Calculated properties

hybrid DFT (HSE06) run on ordered Cs₀.₅Rb₀.₅Te (#26) finished: distance from rubidium to the furthest atom in its first coordination sphere = 4.324 Å
hybrid DFT (HSE06) run on Rb₃CuI₂ (rubidium copper iodide) (#71), +1.5% biaxial strain in the (001) plane finished: distance from rubidium to the furthest atom in its first coordination sphere = 3.759 Å, lattice strain Δd/d_0 of the (001) planes = -1.156 %
DFT (r2SCAN) run on RbSc₂Cl₇ (rubidium scandium chloride) (#65), -1.5% biaxial strain in the (001) plane finished: distance from rubidium to the furthest atom in its first coordination sphere = 3.438 Å, lattice strain Δd/d_0 of the (001) planes = 0.477 %
DFT (r2SCAN) run on RbHS (Cmcm), at 3 GPa finished: distance from rubidium to the furthest atom in its first coordination sphere = 3.361 Å, change in cell volume = -17.00 %
DFT (r2SCAN) run on Rb₂TeS₂ (#36), +1% biaxial strain in the (001) plane finished: distance from rubidium to the furthest atom in its first coordination sphere = 4.017 Å, lattice strain Δd/d_0 of the (001) planes = -0.473 %
DFT (r2SCAN) run on Rb₃K₃Hg₃Te₂Se (#44) finished: distance from rubidium to the furthest atom in its first coordination sphere = 4.481 Å
DFT (r2SCAN) run on CsRbAl2S4 (C2), -1% uniaxial strain along [010] finished: distance from rubidium to the furthest atom in its first coordination sphere = 3.700 Å, average transverse strain = 0.261 %
hybrid DFT (HSE06) run on RbCu2VS4 (Ama2), +2.25% shear strain between [100] and [010] (remark: doubtful: a label or description may not fit the structure that was computed) finished: distance from rubidium to the furthest atom in its first coordination sphere = 4.374 Å